- Mg4Ga5Sn [P4/mmm]: r2SCAN free-carrier plasma frequency 8.00 eV, Fermi velocity vF (rms) 11.6 ×10⁵ m/s, electrical resistivity times electron MFP 9.46 ×10⁻¹⁶ Ω m², minimum unscreened plasma frequency 6.81 eV, maximum plasma frequency 8.53 eV, resistivity–mean free path product along the best axis 8.61 ×10⁻¹⁶ Ω m²
- SrMnIn4 intermetallic [No. 63]: r2SCAN free-carrier plasma frequency 4.35 eV, Fermi velocity vF (rms) 6.85 ×10⁵ m/s, electrical resistivity times electron MFP 19.8 ×10⁻¹⁶ Ω m², minimum unscreened plasma frequency 3.84 eV, maximum plasma frequency 5.01 eV, resistivity–mean free path product along the best axis 15.1 ×10⁻¹⁶ Ω m²
- Ta3Fe8Ga intermetallic [No. 156]: r2SCAN free-carrier plasma frequency 2.29 eV, Fermi velocity vF (rms) 2.20 ×10⁵ m/s, electrical resistivity times electron MFP 22.1 ×10⁻¹⁶ Ω m², minimum unscreened plasma frequency 2.06 eV, maximum plasma frequency 2.40 eV, resistivity–mean free path product along the best axis 20.4 ×10⁻¹⁶ Ω m²
- La8CuGe5 (lanthanum copper germanide) [No. 82]: r2SCAN free-carrier plasma frequency 0.95 eV, Fermi velocity vF (rms) 1.13 ×10⁵ m/s, electrical resistivity times electron MFP 64.9 ×10⁻¹⁶ Ω m², minimum unscreened plasma frequency 0.67 eV, maximum plasma frequency 1.06 eV, resistivity–mean free path product along the best axis 51.9 ×10⁻¹⁶ Ω m²
- CaTi3Bi4 intermetallic [No. 69]: r2SCAN free-carrier plasma frequency 2.41 eV, Fermi velocity vF (rms) 4.03 ×10⁵ m/s, electrical resistivity times electron MFP 34.5 ×10⁻¹⁶ Ω m², minimum unscreened plasma frequency 0.56 eV, maximum plasma frequency 2.96 eV, resistivity–mean free path product along the best axis 23.3 ×10⁻¹⁶ Ω m²
- Sr2Ca3Pd2 intermetallic [No. 12]: r2SCAN free-carrier plasma frequency 2.36 eV, Fermi velocity vF (rms) 4.01 ×10⁵ m/s, electrical resistivity times electron MFP 38.0 ×10⁻¹⁶ Ω m², minimum unscreened plasma frequency 2.15 eV, maximum plasma frequency 2.57 eV, resistivity–mean free path product along the best axis 34.3 ×10⁻¹⁶ Ω m²
- Mg2PtNpO8 (magnesium platinum neptunium oxide) [No. 65]: r2SCAN free-carrier plasma frequency 0.28 eV, Fermi velocity vF (rms) 0.48 ×10⁵ m/s, electrical resistivity times electron MFP 359 ×10⁻¹⁶ Ω m², minimum unscreened plasma frequency 0.13 eV, maximum plasma frequency 0.40 eV, resistivity–mean free path product along the best axis 221 ×10⁻¹⁶ Ω m²
- Sc2MgHf intermetallic [No. 166]: r2SCAN free-carrier plasma frequency 2.22 eV, Fermi velocity vF (rms) 2.62 ×10⁵ m/s, electrical resistivity times electron MFP 27.7 ×10⁻¹⁶ Ω m², minimum unscreened plasma frequency 0.56 eV, maximum plasma frequency 2.69 eV, resistivity–mean free path product along the best axis 18.9 ×10⁻¹⁶ Ω m²
- Mg6Pt2Ag intermetallic [No. 164]: r2SCAN free-carrier plasma frequency 6.37 eV, Fermi velocity vF (rms) 8.89 ×10⁵ m/s, electrical resistivity times electron MFP 11.2 ×10⁻¹⁶ Ω m², minimum unscreened plasma frequency 5.81 eV, maximum plasma frequency 6.64 eV, resistivity–mean free path product along the best axis 10.5 ×10⁻¹⁶ Ω m²
- Rh6IrPd intermetallic [No. 123]: r2SCAN free-carrier plasma frequency 6.81 eV, Fermi velocity vF (rms) 4.65 ×10⁵ m/s, electrical resistivity times electron MFP 5.37 ×10⁻¹⁶ Ω m², minimum unscreened plasma frequency 6.09 eV, maximum plasma frequency 7.15 eV, resistivity–mean free path product along the best axis 4.91 ×10⁻¹⁶ Ω m²
- La5Cu4P4O4Cl2 [I4/mmm]: r2SCAN free-carrier plasma frequency 2.09 eV, Fermi velocity vF (rms) 3.49 ×10⁵ m/s, electrical resistivity times electron MFP 53.7 ×10⁻¹⁶ Ω m², minimum unscreened plasma frequency 0.05 eV, maximum plasma frequency 2.56 eV, resistivity–mean free path product along the best axis 35.9 ×10⁻¹⁶ Ω m²
- Sc4Ni2PdIn [R-3m]: r2SCAN free-carrier plasma frequency 4.05 eV, Fermi velocity vF (rms) 4.66 ×10⁵ m/s, electrical resistivity times electron MFP 14.5 ×10⁻¹⁶ Ω m², minimum unscreened plasma frequency 3.73 eV, maximum plasma frequency 4.20 eV, resistivity–mean free path product along the best axis 13.5 ×10⁻¹⁶ Ω m²
- La4RhIrAu2 intermetallic [No. 10]: r2SCAN free-carrier plasma frequency 3.36 eV, Fermi velocity vF (rms) 5.19 ×10⁵ m/s, electrical resistivity times electron MFP 24.5 ×10⁻¹⁶ Ω m², minimum unscreened plasma frequency 3.15 eV, maximum plasma frequency 3.75 eV, resistivity–mean free path product along the best axis 19.5 ×10⁻¹⁶ Ω m²
- AcZnAl3 [I4mm]: r2SCAN free-carrier plasma frequency 3.62 eV, Fermi velocity vF (rms) 6.68 ×10⁵ m/s, electrical resistivity times electron MFP 26.5 ×10⁻¹⁶ Ω m², minimum unscreened plasma frequency 2.96 eV, maximum plasma frequency 3.91 eV, resistivity–mean free path product along the best axis 23.6 ×10⁻¹⁶ Ω m²
- CrSbTe4 [No. 12]: r²SCAN+rVV10 free-carrier plasma frequency 2.57 eV, Fermi velocity vF (rms) 3.72 ×10⁵ m/s, electrical resistivity times electron MFP 31.6 ×10⁻¹⁶ Ω m², minimum unscreened plasma frequency 1.82 eV, maximum plasma frequency 3.01 eV, resistivity–mean free path product along the best axis 24.6 ×10⁻¹⁶ Ω m²
- Zr7Sn intermetallic [No. 225]: r2SCAN free-carrier plasma frequency 4.24 eV, Fermi velocity vF (rms) 3.44 ×10⁵ m/s, electrical resistivity times electron MFP 10.4 ×10⁻¹⁶ Ω m²